[rev-vdW-DF2] Si/Ti-terminated Ti5Si3(0001) with adsorbed TiI4 (remark: this method missed its lab check; the program warned about an electronic state; some starts fell apart, so it may be short-lived): Ead (negative = bound) = -3.63 eV, formation energy relative to Ti(s), HI(g) and H2(g) = -8.12 eV
[RPBE-D3//r²SCAN+rVV10] HF/m-WO3(001) (clean surface), non-dissociative adsorption, θ = 0.92 nm⁻² (remark: not checked against measurements): energy of adsorption, negative when adsorption is favorable = -0.37 eV
[rev-vdW-DF2//r²SCAN+rVV10] amorphous HfO2 bearing 6.7 OH per nm², with adsorbed BF3, non-dissociative adsorption, θ = 0.84 nm⁻² (remark: not checked against measurements; one small patch, and a learned potential made the glass; a bond of the surface opens): energy of adsorption, negative when adsorption is favorable = -1.72 eV
[HSE06-D3//r²SCAN+rVV10] HfCp(NMe2)3 adsorbed on Si(100)-(2×1), with one F on each dimer atom, coverage 0.85 per nm², intact (remark: not checked against measurements; partly dissociated, with a bond stretched by over 18%; at best metastable, as a reacted form is lower in r2SCAN+rVV10): energy of adsorption, negative when adsorption is favorable = -1.19 eV